{"compound": "the gas-phase dissociative ionization e⁻ + CoHCl2 → CoCl2 + H⁺ + 2 e⁻", "method": "PBE0-D3(BJ)//ωB97X-D3(BJ)", "remark": "not checked against measurements", "0 K thermochemical threshold energy [eV]": 14.78}
{"compound": "scission of surface-bound Mo(PF2)2(PF3)2 into surface-bound Mo(PF2)(PF3)2 and PF2 on Mo(110)", "method": "r²SCAN+rVV10//rev-vdW-DF2", "remark": "this method puts whole depositions too far uphill", "reaction energy with each species adsorbed separately [eV]": 0.20}
{"compound": "ionizing collision of an electron with a free SiH2I2 molecule producing SiHI2 + H⁺ + 2e", "method": "PBE0-D3(BJ)//ωB97X-D3(BJ)", "remark": "not checked against measurements", "0 K thermochemical threshold energy [eV]": 17.11}
{"compound": "Ir2LaB2C", "space_group": "I4/mmm", "system": "r2SCAN structure", "method": "r²SCAN + spin-orbit coupling + Boltzmann transport with a constant relaxation time", "remark": "the same calculation in r2SCAN missed its lab check on Hall coefficients for a constant mean free path", "ordinary Hall coefficient R_0 at 295 K in a weak field parallel to a (negative for electron-like carriers) [×10⁻¹⁰ m³/C]": 4.56, "R_H (ordinary, B → 0, B ∥ c, T = 295 K, negative if electron-like) [×10⁻¹⁰ m³/C]": 0.328, "direction-averaged ordinary low-field Hall coefficient R_H at 295 K (negative for electrons) [×10⁻¹⁰ m³/C]": 3.15}